Crystal  Space group  measured  Theory  Remark  Formation energy per atom [eV atom⁻¹]
AsGaCl6  R-3  -  DFT-PBEsol  -  -0.84
Ba2PtCuZn6  Fm-3m  -  DFT (r2SCAN)  -  -0.29
rock salt HgS  Fm-3m, no. 225  HgS (P3121): formation enthalpy = -58.2 kJ/mol (298 K, red form)  vdW-DF-cx  -  -0.36
monoclinic Ca8Te3SeH8  C2/m, no. 12  -  AM05  doubtful: it includes the strain energy of another functional's geometry  -0.99